First-principles data

| Crystal | Case | Theory | Remark | Result |
|---|---|---|---|---|
| clean (110) surface of tungsten | reaction [C4H9S]* + Si2Cl6 → Cl* + [C4H9S]Si(SiCl3)Cl2 at a full inhibitor layer of butanethiol (bound by BuSH → C4H9S* + ½ H2; 6.1 per nm²), less one molecule per cell,, 1.48 nm² cell | r2SCAN+rVV10 | not checked against measurements; from a constrained structure, not a true saddle; the reference layer relaxed to a lower form; the top may be a constrained point on the way into the layer | saddle-point energy relative to the isolated reactants 1.19 eV |
| amorphous HfO2 with 6.7 OH/nm² | reaction O-H* + Hf(NEtMe)4 → O-Hf(NEtMe)3* + HNEtMe (Hf(NEtMe)4 = tetrakis(ethylmethylamido)hafnium), 1.19 nm² cell, gas at 10 Pa | transition-state theory on rev-vdW-DF2//r2SCAN+rVV10 | this method missed its lab check on sticking probabilities; an upper limit; crowded by its periodic images; includes a rearrangement of the surface; one patch of a glass that a learned potential made | log10[k(250 °C)/s⁻¹] for the adsorbed precursor state reacting 12.5 |
| hexagonal La2O3(0001) surface with a hydroxyl density of 10.0 OH/nm² | reaction Ru(tmm)(CO)3 → RuC7H6O3* (in which the surface's O-H bond parts; Ru(tmm)(CO)3 = tricarbonyl(trimethylenemethane)ruthenium), 1.20 nm² cell, gas at 10 Pa | transition-state theory on optB88-vdW//r2SCAN+rVV10 | r2SCAN+rVV10 missed its lab check on sticking probabilities; the slab has a lower form; the surface has many forms, and lower ones may exist | common logarithm of the rate coefficient for the reverse process (per second) at 250 °C 4.5 |
| clean (0001) surface of ruthenium | (cyclopentadienyl)tris(dimethylamido)hafnium adsorbed on a full inhibitor layer of butyl(dimethylamino)dimethylsilane (bound by SiMe2(nBu)(NMe2) → SiC8H20N* + ½ H2; 1.9 per nm²), less one molecule per cell,, 1.57 nm² cell, gas at 10 Pa | transition-state theory on rev-vdW-DF2//r2SCAN+rVV10 | not checked against measurements; with estimated vibrations | common logarithm of the fraction of sites occupied by the intact molecule at equilibrium at 250 °C, disregarding reactions -3.2 |
| amorphous SiO2 with 4.1 OH per nm² | reaction AlHMe2 → AlC2H6* + H* (AlHMe2 = hydridodimethylaluminium), 1.45 nm² cell | r2SCAN+rVV10 | this method missed its lab check on barriers; one patch of a glass that a learned potential made; the slab has a lower form | activation energy from the adsorbed state 1.20 eV; saddle-point energy relative to the isolated reactants -0.18 eV |
| clean TiN(100) | reaction [C4H9S]* + Mo(CO)6 → [C4H9S]Mo(CO)5* + CO at a full inhibitor layer of butanethiol (bound by BuSH → C4H9S* + ½ H2; 5.6 per nm²), less one molecule per cell,, 1.78 nm² cell | r2SCAN+rVV10 | not checked against measurements; the reference layer relaxed to a lower form | ΔE_rxn (separated reactants → adsorbed products) 1.17 eV; ΔE_r for non-interacting reactants going to non-interacting products 0.97 eV |
| hydroxylated rutile SnO2 (110) slab with 4.7 terminal OH/nm² and 4.7 bridging OH/nm² | bis(ethylcyclopentadienyl)ruthenium adsorbed, 1.29 nm² cell | rev-vdW-DF2//r2SCAN+rVV10 | not checked against measurements; an electron probably moves on adsorption; sensitive to the slab's thickness | molecular E_ads, negative for exothermic adsorption -0.84 eV |
| Cu2O(100) with 5.6 bridging OH per nm² (a model of copper's native oxide), carrying the product of CoCp(CO)2 → C7H4CoO2* + H* (by C-H scission) | H2 adsorbed, 1.43 nm² cell | transition-state theory on rev-vdW-DF2//r2SCAN+rVV10 | not checked against measurements; the precursor's own reaction is doubtful | log10 of the molecular desorption rate constant in s⁻¹ at 450 °C 13.1 |
| amorphous MoO3 with 4.1 OH per nm² (a model of molybdenum's native oxide), carrying the product of Ru(PhEt)(Et-chd) → Ru(PhEt)* + Et-chd | H2 adsorbed, 1.46 nm² cell | HSE06-D3(BJ)//r2SCAN+rVV10 | not checked against measurements; a structure isn't fully relaxed; includes a rearrangement of the surface; its electronic state is in doubt; one patch of a glass that a learned potential made; the precursor's own reaction is doubtful | molecular E_ads, negative for exothermic adsorption -0.78 eV |
| bare Co(0001) | reaction Ru(chd)(CO)3 → Ru(CO)3* + chd* (Ru(chd)(CO)3 = tricarbonyl(1,3-cyclohexadiene)ruthenium), 0.84 nm² cell | rev-vdW-DF2//r2SCAN+rVV10 | r2SCAN+rVV10 missed its lab check on barriers; from a constrained structure, not a true saddle | activation energy from the adsorbed state 0.99 eV; saddle-point energy relative to the isolated reactants -1.60 eV |
| clean (111) surface of copper | (benzene)(1,3-cyclohexadiene)ruthenium adsorbed, 0.88 nm² cell | transition-state theory on optB88-vdW//r2SCAN+rVV10 | not checked against measurements | Arrhenius E_des for intact molecular desorption at 250 °C 0.71 eV; log10 of the molecular desorption rate constant in s⁻¹ at 150 °C 8.6; log10 of the molecular desorption rate constant in s⁻¹ at 250 °C 10.2; log10 of the molecular desorption rate constant in s⁻¹ at 350 °C 11.3; log10 of the molecular desorption rate constant in s⁻¹ at 450 °C 12.0 |
| native cobalt oxide, modelled as wurtzite CoO(0001) with 5.7 bridging OH/nm² | reaction Ru(tmm)(CO)3 → C7H5O3Ru* + H* (by C-H scission, and then H2O leaves to the gas; Ru(tmm)(CO)3 = tricarbonyl(trimethylenemethane)ruthenium) at a full inhibitor layer of 3-hexyne (bound by hexyne + H* → C6H11*; 2.8 per nm²), less one molecule per cell,, 1.40 nm² cell, gas at 10 Pa | transition-state theory on HSE06-D3(BJ)//r2SCAN+rVV10 | not checked against measurements; from a constrained structure, not a true saddle; the highest top is that of the by-product's leaving; the true top may be higher; with estimated vibrations | log10 of the net rate per site in s⁻¹ at 150 °C, ignoring competing reactions -17.8; log10 of the net rate per site in s⁻¹ at 250 °C, ignoring competing reactions -14.5; log10 of the net rate per site in s⁻¹ at 350 °C, ignoring competing reactions -12.3 |